According to HISS + one-dimensional multiphonon theory with HSE06 coupling, the F-Si pair (F_i–Si_C) in 4H-carborundum in P6_3mc (on the quasi-cubic site of C, net spin 1 μB at charge +2 and 0 μB at charge +1, in a metastable form at charge +1) (remark: one charge is never the lowest (negative U); from an extrapolated curve; other routes probably dominate; such values missed their lab check badly, and real capture can be far faster) has an electron capture cross-section σ_n at 300 K via direct multiphonon emission, defect charge q = +2 before capture of 1.4e-24 cm².